Computed values

compound	symmetry	system	theory	remark	result
gas-phase reaction Rh(thd)(cod) → Rh(cod) + thd	-	cod: 1,5-cyclooctadiene, thd: 2,2,6,6-tetramethyl-3,5-heptanedionato	ωB97M(2)//PBE0-D3(BJ)	not checked against measurements	bond dissociation enthalpy at 298 K 459.5 kJ/mol
CH* on Mo(111)	-	-	optB88-vdW//rev-vdW-DF2	the same calculation in rev-vdW-DF2 missed its lab check	E<sub>f</sub> (vs. CH<sub>4</sub>(g), H<sub>2</sub>(g)) 0.63 eV
hexagonal intermetallic Zr<sub>5</sub>AgPb<sub>3</sub>	P6<sub>3</sub>/mcm	r²SCAN geometry	PBEsol + Boltzmann transport with a constant mean free path	the same calculation in r2SCAN missed its lab check; the mean Hall coefficient's sign depends on the scattering that is assumed; so anisotropic that a polycrystal's value can lie far from the mean	ordinary R<sub>H</sub> at 295 K (H ∥ a, low-field limit, negative if electron-like) -0.106 ×10⁻¹⁰ m³/C; 295 K low-field ordinary Hall coefficient (B along c, electrons negative, holes positive) 6.58 ×10⁻¹⁰ m³/C; direction-averaged ordinary low-field Hall coefficient R<sub>H</sub> at 295 K (negative for electrons) 2.12 ×10⁻¹⁰ m³/C
beta-Si<sub>3</sub>N<sub>4</sub>	-	Si<sub>i</sub> center, Cs-symmetric defect, net charge +3	RPBE at r2SCAN's lattice	further local modes may be missing	minimum Si-N bond distance at the defect site 1.770 Å
α-cristobalite SiO<sub>2</sub>(101) surface with 4.9 single silanols/nm²	-	etch step (*CH2)(*O)2SiF + H2O(g) → (*CH2)(*O)SiF(OH) + *OH (H2O breaking the Si-O back bond; CH2 in place of one of the site's O neighbours), 1.63 nm² slab model	r2SCAN+rVV10	this method missed its lab check on barriers; a higher saddle may lie on the way	barrier height ΔE‡ above the adsorbed pre-reaction complex 1.71 eV; energy of the transition state with respect to the infinitely separated reactants 1.04 eV; reverse activation energy 1.14 eV
low-density amorphous InGaZnO<sub>4</sub> (5.53 g/cm³)	-	O atom (bonded to 1 In, 1 Ga and 1 Zn at 1.82 to 2.08 Å), pristine structure from quench run 7	LAK on r2SCAN geometries	such values missed their lab check; a learned potential made the glass; the sign means little, as η is near 1	electric quadrupole coupling constant C_Q of the O-17 nucleus -4.28 MHz
hexagonal intermetallic Zr<sub>4</sub>Al<sub>3</sub>	P6/mmm	-	RPBE + Boltzmann transport	the same calculation in r2SCAN missed its lab check	electron mean free path λ along a at 295 K, from the ρλ product and the phonon-limited resistivity 6.40 nm; c-axis electron mean free path at 295 K, ρλ/ρ<sub>ph</sub> 7.27 nm; λ<sub>e</sub> along a (current-weighted, T = 295 K) 7.20 nm; current-weighted electron MFP along c at 295 K 7.76 nm
monoclinic ZrO2	P21/c	vacancy of O next to a vacancy of O, charge +1, spin 1/2, on the O site with 4 Zr at a mean 2.21 Å and the O site with 3 Zr at a mean 2.09 Å, about C1 symmetry, nucleus: O with 3 Zr at 2.06 to 2.12 Å, 3.63 Å from the atom with the most spin	r2SCAN on HSE06 geometries	-	¹⁷O NQCC 0.82 MHz; spin density integrated over the atom's Voronoi cell 0.039 electrons